Simulation summary

YZrSb [I4/mmm], neutral Zr vacancy, 30-atom cell, from the pure elements
functional: HSE06
remark: doubtful: it includes the strain energy of another functional's geometry
formation enthalpy: 1.32 eV

Ga3Al4N7 [Cm], Ge substituting for Ga (site 1 of 3), 1 in 6
functional: r2SCAN
cell length a: 13.67 angstrom
b: 3.131 angstrom
unit cell dimension c: 7.665 angstrom
doped-site bond distance d$_{avg}$, averaged over the 4 nearest neighbours: 1.891 angstrom
change in cell volume per atom: 0.296 %

GeSSe$_{3}$Zr [P1, no. 1]
functional: r2SCAN+rVV10
V/N: 24.9 Å3/atom

barium thorium antimonide BaThSb$_{2}$ [R$\bar{3}$m, no. 166], (11$\bar{2}$0) face, 11.5-Å-thick slab
functional: PBEsol
work function φ: 3.48 eV